A neutral F vacancy in K3NaP2O6F2 in P-3m1 (42-atom cell) was studied in HSE06, where its mean outward NN displacement Δr around the defect equals -0.140 Å and its displacement d<sub>max</sub> of the most displaced host atom equals 0.140 Å.
A neutral vacancy on the Se sublattice (site 2 of 3) in Cd<sub>5</sub>S<sub>2</sub>Se<sub>3</sub> in Cm (supercell of 30 atoms) was studied in HSE06, where its mean outward NN displacement Δr around the defect equals -0.324 Å and its displacement d<sub>max</sub> of the most displaced host atom equals 0.636 Å.
A neutral Al-on-Fe antisite (site 2 of 2) in Fe<sub>6</sub>AlGe in P-6m2 (supercell of 24 atoms) was studied in r2SCAN, where its mean outward NN displacement Δr around the defect equals 0.021 Å and its displacement d<sub>max</sub> of the most displaced host atom equals 0.076 Å.
A neutral Mg vacancy in Mg2Sc6C in Fm-3m (36-atom cell) was studied in r2SCAN, where its mean outward NN displacement Δr around the defect equals 0.031 Å and its displacement d<sub>max</sub> of the most displaced host atom equals 0.060 Å.